rev-vdW-DF2 gives 2,4-dimethyl-1,3-pentadiene adsorbed on bare Cu(111) (1.14 intact molecules per nm²) a d_min(C_ads-Cu_surf) of 2.34 Å.